Computed values

Q: What does DFT (PBE) give for Hf2Zr3Au3B (P63/mcm)?
A: The net magnetic moment μ is 0.00 Bohr magnetons per atom.

Q: What does r2SCAN meta-GGA give for LiCoGe (P4/nmm)?
A: The net magnetic moment μ is 0.00 Bohr magnetons per atom.

Q: What does r2SCAN meta-GGA give for CdTiO3 (P-31c)?
A: The net magnetic moment μ is 0.00 Bohr magnetons per atom.

Q: What does DFT (PBE) give for NbIrSb (F-43m)?
A: The net magnetic moment μ is 0.12 Bohr magnetons per atom.

Task: estimate the DFT (PBE) result for PbNb₂S₃ (P6̄m2).
Answer: net magnetic moment μ 0.00 Bohr magnetons per atom

Q: What does DFT (PBE) give for LiFe₃O₅ (P2₁)?
A: The net magnetic moment μ is 0.00 Bohr magnetons per atom.

Task: estimate the r2SCAN meta-GGA result for BaTiSi3O9 (P-6c2).
Answer: net magnetic moment μ 0.00 Bohr magnetons per atom

Task: estimate the r²SCAN+rVV10 result for CdI2-type MnI₂.
Answer: net magnetic moment μ 0.00 Bohr magnetons per atom

Q: What does r2SCAN meta-GGA give for CrOsO4 (Cmmm)?
A: The net magnetic moment μ is 0.00 Bohr magnetons per atom.

Q: What does r2SCAN meta-GGA give for BaFeIO₆ (P312)?
A: The net magnetic moment μ is 0.00 Bohr magnetons per atom.

Task: estimate the r2SCAN meta-GGA result for LaOsIrP (P4/nmm).
Answer: net magnetic moment μ 0.00 Bohr magnetons per atom

Task: estimate the r²SCAN+rVV10 result for SrCaLaI7 (C2/m).
Answer: net magnetic moment μ 0.00 Bohr magnetons per atom

Q: What does r²SCAN+rVV10 give for FeSbO3 (R-3)?
A: The net magnetic moment μ is 0.00 Bohr magnetons per atom.

Task: estimate the r2SCAN meta-GGA result for LuNi₂Bi (Fm3̄m).
Answer: net magnetic moment μ 0.00 Bohr magnetons per atom

Task: estimate the PBE0 result for RbKMgF₄ (R3m).
Answer: net magnetic moment μ 0.00 Bohr magnetons per atom

Q: What does DFT (PBE) give for CuScF₆ (P2₁/c)?
A: The net magnetic moment μ is 0.00 Bohr magnetons per atom.